{"formula": "WSnO4", "sg": "Pnna", "case": "+3.6% shear strain between [010] and [001]", "xc": "PBE0", "calculated smallest direct gap [eV]": 2.909, "observed": "unstrained WSnO4 (β, P213): band gap 2.7 eV (approximate)"}
{"formula": "Na2TlNbO4", "sg": "I-42m", "xc": "GW (G₀W₀@PBEsol)", "calculated smallest direct gap [eV]": 4.949}
{"formula": "B2Al5P7", "sg": "R3m", "xc": "r²SCAN", "calculated smallest direct gap [eV]": 1.411}
{"formula": "SrSn3Ti4O12", "sg": "Amm2", "case": "at 8 GPa", "xc": "GW (G₀W₀@r²SCAN)", "calculated smallest direct gap [eV]": 2.445}
{"formula": "Sr3PbS4", "sg": "P4/mmm", "case": "with the lattice vectors of Sr3CaS4", "xc": "HSE06", "calculated smallest direct gap [eV]": 1.800}
{"formula": "monogermane", "sg": "I-43m", "xc": "B3PW91", "calculated smallest direct gap [eV]": 9.715}
{"formula": "SbInF6", "sg": "R-3", "case": "under biaxial strain of -1.5% in the (0001) plane", "xc": "r²SCAN", "calculated smallest direct gap [eV]": 3.924}
{"formula": "C7H8N4S", "sg": "P21", "case": "2 GPa", "xc": "HSE06+D3", "calculated smallest direct gap [eV]": 3.660, "hole mass (harmonic mean over directions) [m_e]": 2.233}